Computed values

1. Sn2InAu (space group P4/mmm): GGA-PBEsol elastic stiffness c33 71.10 GPa, elastic stiffness c44 17.13 GPa, ν (Hill average) 0.418, isotropic aggregate V_P 2.769 km/s, polycrystalline transverse sound velocity 1.041 km/s, θ_D from the mean sound velocity 122.8 K
2. CdHfAs2O8 (space group I-4m2): GGA-PBEsol elastic stiffness c33 369.0 GPa, elastic stiffness c44 62.43 GPa
3. SnSi2Ge3 (space group I-4m2): GGA-PBEsol elastic stiffness c33 116.8 GPa, elastic stiffness c44 55.05 GPa
4. ordered HfSe1.5S0.5 (space group P-3m1): PBE+D3(BJ) elastic stiffness c33 44.21 GPa, elastic stiffness c44 13.12 GPa, highest zone-center phonon frequency of the computed cell 288.2 cm⁻¹, energy relative to the composition-weighted average of HfS2 and HfSe2 in their P-3m1 forms 2.732 meV atom⁻¹